DFT results

When titanium atoms randomly occupying iridium lattice sites in cubic Ir (Fm3̄m) (N_defects/N_sites = 5.8/100) is calculated with DFT-PBEsol, the atomic RMSD from ideal lattice sites is 0.03 angstrom and the largest eigenvalue of the strain tensor relative to the volume-matched perfect crystal, in any cell, accurate to within 2 points is 0.1 %.
When an ordered monolayer of the sulfonic acid C6H6O3S (R-SO3H → RSO3* + H*, R = phenyl, H* on a surface anion) on bare tetragonal SrTiO3(001), TiO2-ended (2.2 molecules per nm², 2 per cell) is calculated with BEEF-vdW on rev-vdW-DF2 geometries (remark: this kind of calculation missed its lab check; such changes were mostly too negative), the work function shift relative to the uncoated surface, from the vacuum potential step in the absence of band bending is 0.61 eV.
We ran B3LYP-D4/C-PCM on the cleavage of the Mo–O bond by NH₃ in water for the MoO₂(OH)-OMoO₂OH cluster model of MoO₃ (explicit solvation by 3 further H2O, 1 mol dm⁻³ etchant, mechanism in which the metal first coordinates the new ligand) (remark: this method missed its lab check; B3LYP-D4 and ωB97M-V disagree, so the saddle may be misplaced; the metal has fewer neighbors than in many solids, so may react far more easily than its film; the metal may hold too few waters; ωB97M-V's barriers on metals are below measured ones; forms with a further bridge, which can be much lower, were left out) and found that its ΔG at 25 °C from the lower to the upper of the two points defining the ωB97M-V barrier is 99.8 kJ/mol.
We ran r²SCAN+rVV10 on the reaction Ga-O-H* + TiCl4 → Ga-O-TiCl3* + HCl (next cycle's ligand exchange; following O-H* + GaMe3 → O-GaMe2* + CH4 and then O-GaMe2* + H2O → O-GaMe(OH)* + CH4 and then O-GaMe(OH)* + H2O → O-Ga(OH)2* + CH4; the grafted Ga is bonded to one O and one OH of the surface) on α-cristobalite SiO₂(101) surface with 4.9 single silanol groups/nm² (1.63 nm² supercell) (remark: the starting surface has a lower form) and found that its ΔZPE (adsorbed reactants → transition state) is -0.15 eV, its zero-point energy correction to the transition-state energy relative to the separated reactants is -0.10 eV, its ΔZPE of adsorption prior to reaction is 0.05 eV and its zero-point vibrational energy (ZPVE) correction to the energy of reaction, from separated reactants to separated products is -0.11 eV.
We ran hybrid DFT (HSE06) on Ru_{Al} in cubic ordered In₀.₂₅Al₀.₇₅As (P4̄3m) (ordered phase of the alloy) and found that its upper limit of the stable charge-state range is 1 e.
We ran r²SCAN ΔSCF on HSE06 geometries on a Si atom (bonded to 4 C at 1.87 to 1.94 Å; 3.0 Å from the defect's centre; 3.4 Å into the 4H-SiC from the interface at the Si face (0001) of 4H-SiC) at interstitial H (charge +1; 4.6 Å into the 4H-SiC from the interface at the Si face (0001) of 4H-SiC) in a stack of Al₂O₃/4H-SiC(0001) stack (remark: atoms' shifts narrowly missed their lab check; one small model of the interface; the frozen core made Si's shifts 12% too large in test molecules) and found that its Si 2p core-level shift relative to the same atom in the defect-free structure is 0.88 eV.
When Al on Hf's site next to Ta on Hf's site in HfZrO4 (Pc) (polar orthorhombic phase, Hf and Zr in alternate (001) planes, charge -1, spin 1/2, about C1 symmetry, nucleus: Al with 6 O at 1.89 to 2.12 Å, part of the defect, 3.75 Å from the atom with the most spin) is calculated with DD-PBE0 on HSE06 geometries, the aluminum-27 nuclear quadrupole coupling eQV_zz/h is 2.57 MHz and the Voronoi atomic spin population ρ is 0.000 electrons.
When an O atom (bonded to 2 In, 1 Ga and 1 Zn; 3.65 Å from the defect) at an O vacancy (charge +2; the missing O was bonded to 2 In and 1 Ga; nearest metals In at 2.5 Å, Ga at 2.6 Å, In at 2.6 Å, In at 3.2 Å and In at 3.5 Å) in amorphous In-Ga-Zn oxide (In:Ga:Zn = 4:1:1) is calculated with HSE06 on r²SCAN geometries (remark: such values missed their lab check; a learned potential made the glass; the sign means little, as η is near 1), the ¹⁷O quadrupole coupling constant (C_Q) is 1.71 MHz.